Calculated properties

InPt$_{5}$Si (space group P4/mmm, #123) by r²SCAN → ω$_{p}$ (E ∥ a) 4.8 eV, c-axis plasma frequency 4.3 eV
Nb$_{3}$B$_{3}$C (space group Cmcm, #63) by r²SCAN → ω$_{p}$ (E ∥ a) 4.7 eV, Drude plasma frequency along b 2.5 eV, c-axis plasma frequency 4.7 eV
SnRhSm (space group P$\bar{6}$2m, #189) by r²SCAN → plasma frequency 3.3 eV, ⟨v_F²⟩^(1/2) 0.31 ×10⁶ m/s, D(E$_{F}$) including both spins 0.93 per eV per atom, dimensionless electron–phonon coupling (EPC) strength λ 0.85, electron–phonon transport coupling constant λ$_{tr}$ 0.88, energy below which phonons contribute 50% of the transport coupling constant λ$_{tr}$ 12 meV
SnPtBa (space group P2$_{1}$3, #198) by r²SCAN → plasma frequency 2.2 eV, ⟨v_F²⟩^(1/2) 0.54 ×10⁶ m/s, D(E$_{F}$) including both spins 0.20 per eV per atom, dimensionless electron–phonon coupling (EPC) strength λ 0.18, electron–phonon transport coupling constant λ$_{tr}$ 0.17, energy below which phonons contribute 50% of the transport coupling constant λ$_{tr}$ 8.6 meV
Zr$_{5}$Sc$_{3}$N$_{8}$ (space group R$\bar{3}$m, #166) by r²SCAN → plasma frequency 6.6 eV, ⟨v_F²⟩^(1/2) 0.85 ×10⁶ m/s, D(E$_{F}$) including both spins 0.27 per eV per atom, dimensionless electron–phonon coupling (EPC) strength λ 0.61, electron–phonon transport coupling constant λ$_{tr}$ 0.76, energy below which phonons contribute 50% of the transport coupling constant λ$_{tr}$ 32 meV
NbP (space group P-6m2) by r²SCAN → ω$_{p}$ (E ∥ a) 1.9 eV, c-axis plasma frequency 2.6 eV
PdNiSi (space group P$\bar{6}$2m, #189) by r²SCAN → ω$_{p}$ (E ∥ a) 3.6 eV, c-axis plasma frequency 4.1 eV
FeSi-type GaPt by r²SCAN → plasma frequency 3.3 eV, ⟨v_F²⟩^(1/2) 0.55 ×10⁶ m/s, ω$_{log}$ 12 meV, root-mean-square phonon energy ħω_2 weighted by electron–phonon coupling 15 meV, electron-phonon coupling constant λ times mean square phonon energy 54 meV², phonon energy at 50% of the integrated e-ph coupling strength λ 11 meV
RhScSb (space group F$\bar{4}$3m, #216) by r²SCAN → plasma frequency 4.4 eV, ⟨v_F²⟩^(1/2) 0.42 ×10⁶ m/s, D(E$_{F}$) including both spins 0.87 per eV per atom, dimensionless electron–phonon coupling (EPC) strength λ 0.48, electron–phonon transport coupling constant λ$_{tr}$ 0.49, energy below which phonons contribute 50% of the transport coupling constant λ$_{tr}$ 17 meV
La$_{5}$B$_{2}$N$_{6}$ (space group C2/m, #12) by r²SCAN → plasma frequency 1.9 eV, ⟨v_F²⟩^(1/2) 0.49 ×10⁶ m/s, ω$_{log}$ 29 meV, root-mean-square phonon energy ħω_2 weighted by electron–phonon coupling 48 meV, electron-phonon coupling constant λ times mean square phonon energy 540 meV², phonon energy at 50% of the integrated e-ph coupling strength λ 29 meV
IrO2 (space group P42/mnm) by PBEsol + SOC → plasma frequency 3.3 eV, ⟨v_F²⟩^(1/2) 0.31 ×10⁶ m/s, D(E$_{F}$) including both spins 0.46 per eV per atom, dimensionless electron–phonon coupling (EPC) strength λ 0.18, electron–phonon transport coupling constant λ$_{tr}$ 0.18, energy below which phonons contribute 50% of the transport coupling constant λ$_{tr}$ 70 meV
SnAgLu (space group P$\bar{6}$2m, #189) by PBEsol + SOC → plasma frequency 2.0 eV, ⟨v_F²⟩^(1/2) 0.47 ×10⁶ m/s, D(E$_{F}$) including both spins 0.15 per eV per atom, dimensionless electron–phonon coupling (EPC) strength λ 0.12, electron–phonon transport coupling constant λ$_{tr}$ 0.13, energy below which phonons contribute 50% of the transport coupling constant λ$_{tr}$ 10 meV
MoW$_{2}$V (space group F$\bar{4}$3m, #216) by PBEsol + SOC → plasma frequency 6.9 eV, ⟨v_F²⟩^(1/2) 0.78 ×10⁶ m/s, D(E$_{F}$) including both spins 0.45 per eV per atom, dimensionless electron–phonon coupling (EPC) strength λ 0.21, electron–phonon transport coupling constant λ$_{tr}$ 0.21, energy below which phonons contribute 50% of the transport coupling constant λ$_{tr}$ 27 meV
MgMnGe (space group P4/nmm) by GGA-PBEsol → plasma frequency per spin channel 1.4 eV, DOS at E$_{F}$ per spin channel 0.35 per eV per atom, λ$_{e}$-ph (spin-up and spin-down carriers, each) 0.33, λ$_{tr}$ (each spin) 0.33
Cu$_{2}$HfP$_{2}$ (space group P$\bar{3}$m1, #164) by r²SCAN → plasma frequency 2.6 eV, ⟨v_F²⟩^(1/2) 0.63 ×10⁶ m/s, ω$_{log}$ 19 meV, root-mean-square phonon energy ħω_2 weighted by electron–phonon coupling 25 meV, electron-phonon coupling constant λ times mean square phonon energy 84 meV², phonon energy at 50% of the integrated e-ph coupling strength λ 15 meV
Mo$_{3}$W (space group P2/m, #10) by PBEsol + SOC → plasma frequency 8.0 eV, ⟨v_F²⟩^(1/2) 0.84 ×10⁶ m/s, D(E$_{F}$) including both spins 0.53 per eV per atom, dimensionless electron–phonon coupling (EPC) strength λ 0.38, electron–phonon transport coupling constant λ$_{tr}$ 0.35, energy below which phonons contribute 50% of the transport coupling constant λ$_{tr}$ 23 meV